DFT results

hcp magnesium metal (space group P6$_{3}$/mmc) / r2SCAN meta-GGA (remark: not checked against measurements) / Mg s contribution to the projected density of states at the Fermi level: 39 % / Mg-p fraction of the projected DOS at the Fermi energy: 59 % / Mg-d fraction of the projected DOS at the Fermi energy: 2 %
step Al(N(CH3)2)Cl2* → AlCl2* + N(CH3)2* on the Al/Ni-terminated NiAl(110) surface / r²SCAN+rVV10//rev-vdW-DF2 (remark: the same calculation in rev-vdW-DF2 missed its lab check) / E$_{a}$ from the adsorbed reactant: 1.05 eV / transition-state energy referenced to the vapour-phase reactant: -1.30 eV
Ga-doped 3C-SiC (F-43m) with 6.25% of the Si sites substituted (3.0×10²¹ cm⁻³), periodically repeated neutral dopants, lattice constants fixed at the undoped r2SCAN values, no SOC / LAK on r²SCAN geometries (remark: the same calculation in HSE06 missed its lab check; the mass is rough, as the band is strongly mixed) / m*$_{h}$,opt: 0.769 m_e / unscreened Drude plasma energy: 2.33 eV
aqueous cleavage of the Si-Si bond of Si(OSiH3)(SiH3)2-SiH3 (a cluster model of silicon under its native oxide) by HF, microsolvated by 3 extra waters, 1 mol/L etchant, associative route / B3LYP-D4/C-PCM (remark: this method missed its lab check) / free energy rise between the two structures that determine the ωB97M-V barrier (25 °C): 117.5 kJ mol⁻¹
B-Ta2O5 (space group C2/c), interstitial W / r²SCAN with HSE06 band edges (remark: a lower state may be missing; an unsure finite-size correction; such peaks were too low in GaN) / luminescence band maximum for radiative capture of a hole by the defect with charge +5: 1.55 eV
β-gallium(III) oxide (space group C2/m), Re at the Ga position (Re$_{Ga}$), lowest-energy structure taken separately for each charge / r2SCAN meta-GGA (remark: not checked against measurements) / Ω$_{rel}$ for q = +2 with E$_{F}$ at the valence-band maximum: 4.3 Å^3 / relaxation volume for q = +2, E$_{F}$ at the CBM: 18.7 Å^3
a-SiCN:H with 39 at.% H (modeled as Si$_{36}$N$_{22}$C$_{28}$H$_{54}$), reaction Si-H + HF → Si-F + H2 of one molecule with one Si-H bond, single typical site, bond length 1.5 Å, target Si coordination: 1 H, 1 N, 2 C, leaving H coordination: 1 Si / r²SCAN on r²SCAN+rVV10 geometries (remark: the same calculation in r2SCAN+rVV10 missed its lab check on reaction energies; the glass is a bond-switching model) / energy change on reaction (starting from the free gas and the empty glass, by-product lost to the gas phase, negative if energetically favoured): -1.53 eV
threefold-coordinated As atom (two Ga neighbors, one Al neighbor, one dangling bond) near the Al$_{2}$O$_{3}$/As-terminated GaAs(001) interface, 1.0 Å into the GaAs from interface 2, the lower As-terminated (001) face of GaAs against Al2O3, total charge 0, reaction: As• + H2O → As-OH + H / r²SCAN+rVV10 (remark: one path at one site in one model; the released atom ends up bonded, not free; an end point may not be fully relaxed; more than one step, with one saddle converged; the path dips below its start; the reactants have a lower arrangement; not checked against measurements) / barrier for the forward reaction: 1.08 eV
Zn adatom on free-standing 1L 1H-WS$_{2}$ with one V_W point defect / RPBE on r²SCAN+rVV10 geometries (remark: the same calculation in r2SCAN+rVV10 missed its lab check) / E$_{bind}$ at the most favourable binding site, free-atom reference, positive when bound: 1.97 eV / most favorable site energy, adatom on the perfect sheet as reference: -2.09 eV
reaction Ta(N(CH3)2)5(g) + 2 SiH4(g) → TaSi2(s) + 5 HCN(g) + 9 H2(g) + 5 CH3(g) / ωB97M-V with measured sublimation enthalpies and rev-vdW-DF2's formation energy of the solid (remark: this method missed its lab check) / 298 K reaction enthalpy: 15.20 eV
RuCp2 adsorbed on Si(110), with one H on each top Si atom, coverage 0.80 per nm², intact / HSE06-D3//r²SCAN+rVV10 (remark: not checked against measurements) / adsorption energy E$_{ads}$ (negative = exothermic): -0.50 eV
Ir (iridium) (space group Fm$\bar{3}$m), fully relaxed (110)[001] shear deformation / r2SCAN meta-GGA (remark: this method missed its lab check; in r2SCAN an instability sets in before the peak) / theoretical shear strength at the first true-stress peak: 40.6 GPa / normalized ideal shear strength τ$_{max}$/G: 0.146